formula; space group; case; functional; remark; result
Au5Hf; C2/m, monoclinic; -; PET-OMAD-S (machine-learned potential); -; E_form -0.3 eV/atom
Ge2Te2S; Cmc21, orthorhombic; -; DFT-LDA; doubtful: it includes the strain energy of another functional's geometry; E_form -0.1 eV/atom
ordered Ta0.8Nb0.2C; I4/m, tetragonal; -; r2SCAN meta-GGA; -; volume 11 Å³ per atom
Co4NiCu; R3; neutral C interstitial, 24-atom cell; DFT (PBEsol); -; "electronic density of states near the Fermi level (within about 0.4 eV) 1.047 states/eV per atom; spin polarization P close to the Fermi level -61.23 %; largest atomic spin magnetic moment 1.687 μ_B"
stannite-type SnHgCu2Se4; -; substitutional silicon impurity at the tin site, 1 of 5 replaced; DFT (PBEsol); -; substitution energy E_sub -0.1 eV
C15 ZrMo2; Fd-3m; -; LAK; -; electronic density of states near the Fermi level (within about 0.4 eV) 0.544 states/eV per atom
Cu7Ir; Pmmm, orthorhombic; -; HSE06 hybrid DFT; -; volume 12 Å³ per atom
AlB2; P6/mmm; -; BEEF-vdW; -; electronic density of states near the Fermi level (within about 0.4 eV) 0.110 states/eV per atom
WCu4Al3; P4/mmm; -; r2SCAN meta-GGA; -; "lattice parameter along the a axis 2.856 Å; lattice parameter c 12.70 Å; D_calc 8.320 g/cm^3; nearest-neighbor distance averaged over all atoms 2.536 Å; shortest interatomic distance 2.483 Å"
IrTiGe; Pnma, orthorhombic; -; mBEEF; -; electronic density of states near the Fermi level (within about 0.4 eV) 0.653 states/eV per atom
Zr5Ge4; P63/mcm, hexagonal; substitutional niobium impurity at the zirconium site (8-fold site), 1 of 20 replaced; optB88-vdW; -; electronic density of states near the Fermi level (within about 0.4 eV) 0.480 states/eV per atom
AlGa4N3As2; P1; -; DFT-LDA; doubtful; mh* (harmonic average over directions) 1.242 m_e
NbTa2; I4/mmm, tetragonal; (1 0 0) facet, 8.2 Å thick layer; r²SCAN+SOC; -; calculated band gap 0.0 eV
In2BaTe4; I422, tetragonal; -; HISS; -; calculated direct band gap 2.227 eV
HfScN2; P4/mmm, tetragonal; (1 1 0) facet, 9.0 Å thick layer; HSE06 hybrid DFT; -; electronic density of states near the Fermi level (within about 0.2 eV) 0.150 states/eV per atom
Cr2TeO6; P42/mnm; (001) surface, 13.7 Å film; DFT (PBEsol); -; surface energy 0.7 J/m2
HgCu2SiSe4; Pmn21, orthorhombic; substitutional tin impurity at the silicon site, 1 of 4 replaced; HSE06 hybrid DFT; doubtful: it includes the strain energy of another functional's geometry; substitution energy E_sub 0.4 eV
CuPdV3; I4mm, tetragonal; (1 1 0) facet, 4.2 Å thick layer; optPBE-vdW; -; electron work function 4.6 eV
TlNa4I5; Immm, orthorhombic; (0 1 0) facet, 13.2 Å thick layer; HSE06 hybrid DFT; -; "nearest-neighbor distance averaged over all atoms 3.227 Å; geometric slab thickness excluding atomic radii 10.62 Å; shortest interatomic distance 3.152 Å"
B11 TiAg; P4/nmm; Sn substituting for Ti, 1 in 16; r²SCAN+D3(BJ)-ATM; -; substitution energy E_sub -0.2 eV
W2B3; Imm2, orthorhombic; -; DFT (PBEsol); -; ΘD (elastic) 642.9 K
BiNiLaBaO6; Cm, monoclinic; neutral barium vacancy defect, 40-atom supercell; WC; -; calculated occupied-unoccupied gap 0.000 eV
AuBa2O2I; R-3m, rhombohedral; (11-20) facet, 4.3 Å thick layer; r2SCAN meta-GGA; -; ionization energy 3.7 eV
Al2Ga3N2Sb3; Cm, monoclinic; (0 1 0) facet, 7.7 Å thick layer; DFT-LDA; -; CBM depth below vacuum 4.0 eV